* Fe2PdNi [P4/mmm], +3% biaxial strain in the (001) plane, other dimensions held: EAM (force field) E(ε) − E(0) 20.20 meV/atom, avg. in-plane stress (+ = tension) 8.118 GPa
* Ta2Nb2WC5 [R-3m], +1% biaxial strain in the (0001) plane: DFT (r2SCAN) E(ε) − E(0) 3.922 meV/atom, avg. in-plane stress (+ = tension) 5.951 GPa